Computed values

LiCoGe (P4/nmm) by r²SCAN => total magnetic moment per atom 0.00 μB/atom
CaCuSbAs (P4/nmm), wavelength: 633, thickness: 10 by GGA-PBEsol => metric chroma (C*) 19, fraction of incident solar radiation absorbed by a flat surface 39 %, T_vis (daylight, 10 nm thick film) 63 %, hyperbolic bandwidth 0.49 eV, reflectivity difference ΔR between polarisations at λ = 633 nm 49 points
ThSbAs (P4/nmm) by r2SCAN+rVV10 => total magnetic moment per atom 0.00 μB/atom
YAuO2 (R-3m) by HSE06 => formation energy -2.33 eV atom⁻¹
BaHfN2 (P4/nmm) by an independent-particle absorption spectrum (r2SCAN, shifted to HSE06's gap) => birefringence (λ = 589 nm) 0.066, refractive index at 589 nm 2.69, calculated optical absorption edge minus bandgap 0.04 eV
cubic perovskite barium metasilicate (Pm-3m) by HSE06, of the electrons alone, at long wavelengths => birefringence magnitude 0.000, refractive index n 2.030 [measured: BaSiO3 (amorphous): refractive index 1.646 (at 589 nm)]
BaAg2Sb2 (C2/m) by r2SCAN+rVV10 => volume 26.9 Å^3/atom
NH4ClO3 (R3m) by HSE06 => calculated bandgap energy 7.05 eV